DFT results

crystal  symmetry  theory  remark  hole effective mass (harmonic mean over directions) [m0]
rhombohedral KAg2SbCl6  No. 146  DFT-PBEsol  doubtful  2.778